Calculated properties

gaseous Ga2(C7H17N2)2H4 (C7H17N2 has SMILES CN(C)CC(C)(C)C[NH-]) (from the crystal with space group P21/c, 2 formula units per primitive cell) was studied in rev-vdW-DF2, where its dipole moment magnitude equals 0.00 D and its ⟨Ga–N⟩ equals 2.015 Å.

the aqueous cleavage of the Si-N bond of Si(OH)3-N(SiH3)2 (a cluster model of silicon nitride) by HF with acetic acid (3 further explicit waters, etchant at 1 mol/L, its parts already together, an alternative to the lowest path found, associative path) was studied in LC-ωPBE-D3(BJ)/SMD//B3LYP-D4 (remark: this method missed its lab check; ωB97M-V's Si-N barriers are far below those from measured etch rates), where its largest free energy barrier at 25 °C measured from the reactants or any preceding minimum equals 66.4 kJ mol⁻¹.

The reaction Si-O + HF → Si-F + H-O of one molecule with one Si-O bond in amorphous SiO2 with one OH group to six Si (modelled as Si36O75H6) (lowest found in a search over such bonds) was studied in PBE0-D3(BJ) on r²SCAN+rVV10 geometries (remark: the same calculation in r2SCAN+rVV10 missed its lab check on reaction energies; the glass is a bond-switching model), where its energy of the product minus that of the free molecule plus the empty glass equals -0.69 eV.

Within rev-vdW-DF2, P-covered IrAl(110) surface with Al/Ir termination (atomic P adlayer) (periodic surface cell of 1.02 square nanometres) is found to have a surface work function at 1.0 adsorbates/nm² of 5.16 eV, a q_Bader per adsorbate (average, 1.0 nm⁻²) of -0.07 e, a surface work function at 3.9 adsorbates/nm² of 5.32 eV, a q_Bader per adsorbate (average, 3.9 nm⁻²) of -0.28 e, a surface work function at 5.9 adsorbates/nm² of 5.33 eV and a q_Bader per adsorbate (average, 5.9 nm⁻²) of -0.25 e.

Within HSE06 ΔSCF on r²SCAN+rVV10 geometries, an N atom (in AlClH2N; bonded to 2 H and Al; accepting an H bond from N, donating an H bond to N) of the adsorbed product of the step N-AlMeCl* + NH3 → N-AlCl(NH2)* + CH4 (earlier: AlMe2Cl monomer binds at N-H and loses Me as CH4) on β-Si3N4(0001) with 6.0 NH2 and 6.0 NH per nm² (coverage 0.67 per nm²) (remark: its lab check passed, but had no case like this; the product may have lower forms) is found to have a N 1s binding energy (referenced to the vacuum level of the adsorbate-free surface, calibrated to one measured line) of 400.96 eV and a N 1s binding energy shift relative to the substrate peak of 0.52 eV.

Hf–O bond cleavage by HF in the hafnium silicate cluster model Hf(OH)3-OSi(OH)3 in aqueous solution (1 M etchant, 3 more waters treated explicitly, bond from the metal to the incoming group forms first) was studied in PBE0-D3(BJ)/SMD//B3LYP-D4 (remark: this method missed its lab check; includes the metal's uptake of water; the metal may hold too few waters; forms with a further bridge, which can be much lower, were left out), where its product-complex free energy at 25 °C, referenced to the free reactants equals -55.5 kJ mol⁻¹.

gaseous MoH(CO)5⁺ (singlet, cation of: pentacarbonylhydridomolybdenum) was studied in ωB97X-D3(BJ), where its internuclear separation R(Mo–H) equals 1.658 Å, its min. Mo-C distance (centre to ligand) equals 1.964 Å, its largest Mo–C separation between centre and ligand equals 2.121 Å, its min ∠C-Mo-C equals 81 deg, its maximum C-Mo-C angle equals 174 deg and its minimum C-Mo-H angle equals 57 deg.

Ir_Al in Al1 N1 (charge state +2, free-carrier scattering neglected, directionally averaged) was studied in r²SCAN + T-matrix and Boltzmann transport (remark: this method missed its lab check on dopants that give free carriers; the defect's scattering is probably a little low), where its κ_ph (T = 300 K, n_def = 1 × 10¹⁷ cm⁻³) equals 340 W m⁻¹ K⁻¹, its k_L (300 K, defect conc. 1e18 cm⁻³) equals 316 W m⁻¹ K⁻¹, its κ_ph (T = 300 K, n_def = 1 × 10¹⁹ cm⁻³) equals 236 W m⁻¹ K⁻¹, its lattice contribution to the thermal conductivity at 300 K with 1 × 10²⁰ defects per cm³ equals 99.5 W m⁻¹ K⁻¹ and its lattice thermal conductivity at 300 K for a defect concentration of 1 × 10²¹ cm⁻³ equals 23.7 W m⁻¹ K⁻¹.

HfO2:Sc,F (P21/c monoclinic) with 6.25% cation-site Sc and 3.12% anion-site F (cell and ions relaxed to zero stress, single Hf30Sc2O62F2 SQS cell) was studied in HSE06, where its mean static relative permittivity at constant strain equals 16.6, its smallest eigenvalue of the static ε_r tensor at zero strain change equals 14.2, its intermediate principal value of the clamped static dielectric tensor equals 17.2 and its ε_max^S (static, largest principal value) equals 18.5.

Within optB88-vdW//rev-vdW-DF2, the elementary step AlHCl2* + * → AlCl2* + H* on Mo(110) (remark: the same calculation in rev-vdW-DF2 missed its lab check) is found to have an E_a from the adsorbed reactant of 0.12 eV and a transition-state energy referenced to the vapor-phase reactant of -2.42 eV.

Within PBE0-D3(BJ), gaseous Li(guan) (guan: N,N'-diisopropyl-2-dimethylamidoguanidinato) is found to have a shortest Li-N distance, centre to ligand of 1.874 Å, a maximum Li-N distance between the central atom and its ligands of 1.878 Å, a central Li atomic charge from intrinsic atomic orbitals of 0.84 e and a net atomic charge of the central lithium atom by Bader partitioning of 0.90 e.

Within HSE06 on r²SCAN geometries, Ru_i migration in N3 Nb4 (#139) (remark: not checked against measurements; a hybrid on so coarse a k-mesh is unreliable in a metal) is found to have a migration barrier in all three dimensions of 2.75 eV.

An In atom (bonded to 6 O at 2.11 to 2.40 Å) in amorphous In-Ga-Zn-O (In:Ga:Zn = 1:1:4) (melt-quench model no. 3, without defects) was studied in HSE06 on r²SCAN geometries (remark: such values missed their lab check, which had only other elements; a learned potential made the glass), where its QCC C_Q for In-115 equals 251 MHz.

gas-phase dissociative attachment (e + TiCl(OH)3 → OH + TiCl(OH)2⁻) was studied in r²SCAN-D4//ωB97X-D3(BJ) (remark: not checked against measurements; a ground state's spin is unsure), where its thermochemical threshold E_th(0 K) equals 4.09 eV.

Within r²SCAN+rVV10//rev-vdW-DF2, COH(a) → OH(a) + C(a) on a tetragonal MoSi2(112) slab terminated by Si (remark: the same calculation in rev-vdW-DF2 missed its lab check) is found to have an E_a from the adsorbed reactant of 1.21 eV.

the dipolar dissociation (DD) channel e⁻ + ZrH2F → F⁻ + [ZrH2]⁺ + e⁻ (gas phase) was studied in r²SCAN-D4//ωB97X-D3(BJ) (remark: not checked against measurements), where its thermochemical threshold E_th(0 K) equals 10.72 eV.

an O vacancy near the interface of HfO2/SiO2 on Si(001) (model 2) (0.8 Å into the amorphous SiO2 from interface 1, the upper (001) face of Si against SiO2, total charge 0, reaction: Si-Si + H2O → Si-OH + H-Si) was studied in HISS + transition-state theory with a kT/h prefactor (remark: one path at one site in one model; not checked against measurements), where its log10 of the ZPE-corrected forward rate constant in s⁻¹ at 125 °C equals 0.5, its log10 of the ZPE-corrected forward rate constant in s⁻¹ at 400 °C equals 5.8, its log10(k_rev/s⁻¹) with zero-point energy correction at 125 °C equals -25.2 and its log10(k_rev/s⁻¹) with zero-point energy correction at 400 °C equals -9.4.

Within r²SCAN ΔSCF, an O atom (bonded to 1 Ti at 1.93 Å and 2 Hf at 2.13 to 2.25 Å; 3.1 Å from the defect's centre; 2.1 Å into the monoclinic HfO2(010) from the electrode's outer plane) at O on N's site (in the electrode's outer plane) in a stack of monoclinic HfO2(010) between TiN(001) electrodes with 3.7 more O per nm² (remark: atoms' shifts narrowly missed their lab check; one small model of the interface; the shift's zero is unsure by a few tenths of an eV) is found to have an O 1s binding energy minus its mean over atoms 3 to 5.5 Å from the metal in monoclinic HfO2(010) without the defect of -0.51 eV.

single-atom Zn adsorbate on the Rh(111) facet was studied in detailed balance with unit sticking on rev-vdW-DF2 (remark: this method missed its lab check on binding energies), where its log10 of the desorption rate constant in s⁻¹ at 200 °C equals -3.7, its log10 of the desorption rate constant in s⁻¹ at 300 °C equals -0.6 and its log10 of the desorption rate constant in s⁻¹ at 400 °C equals 1.5.

Within rev-vdW-DF2 on r²SCAN+rVV10 geometries, the reaction P-O + H2 → P-H + H-O of one molecule with one P-O bond in P-doped amorphous SiO2 (PSG) with eight Si atoms for every P atom (simulation cell Si32P4O74) (at a representative 1.57 Å P–O bond, attacked P coordinated by 4 O, leaving O by 1 P and 1 Si, P–O–Si angle 153°) (remark: barely checked against measurements; the glass is a bond-switching model; probably about 0.2 eV too low, to judge by coupled cluster on molecules; the highest of 2 saddles; the H passes by way of another atom; a higher saddle may lie on the way) is found to have an E_TS (vs. free gas + empty glass) of 2.33 eV and an E_act with respect to the molecule's most favorable state next to the bond of 2.47 eV.

Si3Ge in the P-4m2 structure with 12.5% Al occupancy of the Ge sublattice (1.5×10²¹ cm⁻³) (ordered alloy, periodically repeated neutral dopants, lattice constants fixed at the undoped r2SCAN values, no SOC) was studied in HSE06 on r²SCAN geometries (remark: not checked against measurements), where its ε_v − ε_F for the undoped host with a jellium background at matched hole concentration equals 0.434 eV.

Within binary-encounter-Bethe (BEB) theory on Hartree-Fock orbitals with an ωB97M-V threshold, gaseous TiCl3(NHtBu) (name: (tert-butylamido)trichlorotitanium) (remark: not checked against measurements; Hartree-Fock's electronic state may differ from DFT's) is found to have a total electron ionization cross section at 10 eV of 0.0523 Å², a total electron ionization cross section at 12 eV of 0.310 Å², a total electron ionization cross section at 15 eV of 2.03 Å², a total electron ionization cross section at 20 eV of 7.54 Å², a total electron ionization cross section at 30 eV of 15.5 Å² and a total electron ionization cross section at 50 eV of 22.2 Å².

The reaction PH2* → PH* + H* (decomposition of an adsorbed fragment; the group's H moves to a surface Ge atom that is two bonds from its site, and its P atom bonds to a surface Ge atom that is two bonds from its site) at the two atoms of one dimer (Ge-PH2 and Ge-H) on otherwise adsorbate-free Si(001)-(2×1) capped by one monolayer of Ge (2.36 nm² simulation cell) was studied in transition-state theory on rev-vdW-DF2//r²SCAN+rVV10 (remark: r2SCAN+rVV10 missed its lab check on barriers; a spin crossing wasn't calculated; a state with two lone dangling bonds may have a lower, spin-polarized form), where its base-10 logarithm of the barrier-crossing rate constant in s⁻¹ at 400 °C equals 3.4, its base-10 logarithm of the barrier-crossing rate constant in s⁻¹ at 600 °C equals 5.5, its base-10 logarithm of the barrier-crossing rate constant in s⁻¹ at 800 °C equals 6.8 and its base-10 logarithm of the barrier-crossing rate constant in s⁻¹ at 1000 °C equals 7.8.

A Ga atom (neighbours O at 1.84, 1.85 and 1.86 Å; nearest metal Ga at 2.94 Å; 1.66 Å from the defect) with the most spin in its sphere at an O vacancy (charge +1; the missing O was bonded to 3 Ga; nearest metals Ga at 1.7 Å, Ga at 1.8 Å, Ga at 2.1 Å, Ga at 3.1 Å and Ga at 3.1 Å) in Ga2O3 in the amorphous state was studied in r2SCAN (remark: a learned potential made the glass; this form is never the stable one in HSE06), where its s-channel spin population in the atom's projector augmented-wave sphere equals 0.123 electrons, its on-site p spin magnetisation within the PAW radius equals 0.113 electrons and its on-site d spin population (PAW sphere) equals 0.005 electrons.

W(CO)6* dissociation into W(CO)5* and CO* on W(110) was studied in harmonic transition-state theory on RPBE//rev-vdW-DF2 (remark: the path may rise further; only an estimate, as no saddle converged), where its lg(k_rev/s⁻¹) at 300 °C, site-normalised, unit coverages equals -28.9 and its log10 of the reactive sticking coefficient at 300 °C equals -17.5.

the gas-phase reaction SiMe3(OCH2CF3) → SiMe3 + OCH2CF3 was studied in PBE0-D3(BJ), where its reactant Si-O distance to the leaving group equals 1.670 Å, its total Mayer-Wiberg bond order to the leaving ligand equals 0.74, its relaxed force constant of the bond that breaks equals 396 N/m, its q_Bader(leaving ligand) in the reactant equals -0.85 e and its unrelaxed electronic dissociation energy equals 491 kJ mol⁻¹.

Within r2SCAN, B in an interstitial site at the coherent twin boundary with (10-12) twin plane in Ru (#194) (remark: not checked against measurements; may be too low, as whole planes slid) is found to have a segregation energy for the most stable site in the planar fault, with negative values meaning binding of -0.981 eV.

An In atom (neighbours O at 2.10, 2.13, 2.17, 2.20 and 2.22 Å; nearest metal Zn at 2.99 Å; 2.16 Å from the defect) at an O vacancy holding one H (charge 0; as H on metal; the missing O was bonded to 1 In and 3 Zn; nearest metals Zn at 1.9 Å, Zn at 2.0 Å, In at 2.2 Å, Zn at 2.2 Å and Zn at 3.1 Å) in amorphous In-Ga-Zn-O (In:Ga:Zn = 5:1:6) was studied in HSE06 on r²SCAN geometries (remark: a learned potential made the glass; it may ionize in a larger cell; this form is never the stable one in HSE06), where its s-channel spin population in the atom's projector augmented-wave sphere equals 0.006 electrons, its on-site p spin magnetisation within the PAW radius equals 0.004 electrons and its on-site d spin population (PAW sphere) equals 0.002 electrons.

octafluorocyclobutane adsorbed on hydroxylated hexagonal La2O3(0001), with 10.0 OH per nm² (molecular adsorption, coverage 0.83 nm⁻²) was studied in RPBE-D3//r²SCAN+rVV10 (remark: not checked against measurements; one of several forms of this termination; the surface is metastable, as it has a lower form; a bond of the surface opens), where its energy of adsorption, negative when adsorption is favorable equals -0.29 eV.

Within PBEsol on r²SCAN geometries, the antiphase boundary with (110) as its boundary plane in C1 Si1 (#216) (after lateral sliding from ideal registry, at +3% strain along the plane normal, accounting for work done against the constant tensile load) (remark: not checked against measurements) is found to have a planar fault energy of 1878 mJ/m².

Within r²SCAN+rVV10, a 4-layer stack of InSe in AbbA BccB CaaC AccA stacking (stacking listed bottom to top, anions in uppercase) is found to have an in-plane lattice parameter a constrained to the monolayer value of 4.005 Å.

Within PBEsol on HSE06 geometries, the Vac_Si–Vac_O complex in N2 O1 Si2 (#36) (charge -3, spin 1/2, about C1 symmetry, nucleus: O with 2 Si at 1.63 Å, 3.83 Å from the atom with the most spin) is found to have an isotropic hyperfine interaction with the oxygen-17 nucleus of -6.12 MHz, a ¹⁷O dipolar hyperfine coupling T (A∥ = a_iso + 2T) of -0.47 MHz, a ¹⁷O C_Q of -5.12 MHz and a local spin population from Voronoi analysis of 0.004 electrons.